Within MACE-MPA-0 (machine-learned potential), ordered CdS0.625Se0.125Te0.25 in P2/m, No. 10 is found to have a bulk modulus of 57 GPa.
Ta2CrGe3C6 in P3m1 (on the lattice of Ta2TiGe3C6) was studied in PBEsol, where its bulk modulus equals 161 GPa.
ordered MnIr2In0.5Al0.5 in P4/mmm, No. 123 was studied in rVV10, where its bulk modulus equals 203 GPa.
ordered Zr0.5Hf0.5PdSi2 in Pm, No. 6 was studied in PET-OMAD-S (machine-learned potential), where its bulk modulus equals 141 GPa.
Within PBEsol, Fe2NiSi in P4/mmm, No. 123 is found to have a bulk modulus of 225 GPa.
ScWF6 in Fm-3m, No. 225 was studied in PET-MAD-S 1.6 (machine-learned potential), where its bulk modulus equals 108 GPa.
Within MACE-MPA-0 (machine-learned potential), ScAu6Zn in Cm, No. 8 is found to have a bulk modulus of 116 GPa.
Within PET-OMat-S+D3(BJ) (machine-learned potential), Cs2NpCl6 in Fm-3m, No. 225 is found to have a bulk modulus of 12 GPa.
Within MACE-MPA-0 (machine-learned potential), Nb2MoCo6Al3 in P4/mmm, No. 123 is found to have a bulk modulus of 214 GPa.
ZrFe2Sn in Fm-3m was studied in WC, where its bulk modulus equals 190 GPa.
Within PBEsol, CsLaSeTe in R3m, No. 160 is found to have a bulk modulus of 30 GPa.
CdGa2PbAs4 in I-42m, No. 121 was studied in PET-OMat-S+D3(BJ) (machine-learned potential), where its bulk modulus equals 55 GPa.